Simulation summary

Within transition-state theory on r²SCAN+rVV10, H2 adsorbed on a full inhibitor layer of hexafluoroacetylacetone (enol) (bound by Hhfac → C5HO2F6* + ½ H2; 2.5 per nm²) on Ru (0001), bare (slab cell with a surface area of 1.57 nm²) (remark: this method missed its lab check on layers' densities and losses; the adsorbed molecule has a nearly broken bond) is found to have a log10 of the molecular desorption rate constant in s⁻¹ at 150 °C of 12.7.
Within transition-state theory on r²SCAN+rVV10, tricarbonyl(trimethylenemethane)ruthenium adsorbed on a full inhibitor layer of acetic acid (bound by AcOH + OH* → C2H3O2* + H2O; 0.7 per nm²) on methylated amorphous SiO2 with 2.8 × 10¹⁴ Si-CH3/cm² and 1.4 × 10¹⁴ OH/cm² (SiOCH model) (slab cell with a surface area of 1.45 nm²) (remark: not checked against measurements; one patch of a glass that a learned potential made; the slab may have a lower form; with estimated vibrations) is found to have a log10 of the molecular desorption rate constant in s⁻¹ at 150 °C of 12.7.